Na₂KP (Pmmn) ((001) in-plane biaxial strain of +1.5%, no out-of-plane cell relaxation) was studied in hybrid DFT (HSE06), where its calculated VBM–CBM gap equals 0.82 eV.